Simulation summary

## orthorhombic V6Mo3W (space group Amm2, no. 38)
DFT-r2SCAN results
mass per unit volume: 9.144 g/cm3
mean distance to the closest neighbouring atom: 2.625 angstrom
a: 4.310 angstrom
lattice parameter b: 4.328 angstrom
lattice parameter c: 15.13 angstrom
mean bond length at the W site for 8-fold coordination: 2.640 angstrom

## InAl4P3As2 (space group I-4m2), on the lattice of InGa4P3As2
vdW-DF3-opt1 results
calculated E_g (direct): 1.215 eV